First-principles data

1. C3NH5I, sheet, in the unit cell of C3NH5Br: HSE06 lowest optical phonon at the zone centre (negative if imaginary) 18.88 cm⁻¹
2. monoclinic copper germanium sulfide in Cc, -3% (100) biaxial strain: PBEsol (remark: doubtful: the gap is so narrow that the bands may be inverted) electron effective mass 0.09 m_e
3. Cd4ScAlO7 (cadmium scandium aluminum oxide) in P63/mmc: SevenNet-0 (machine-learned potential) bulk modulus 117 GPa
4. ScVFe2C (scandium vanadium iron carbide) in P4/mmm: PBEsol bulk modulus 218 GPa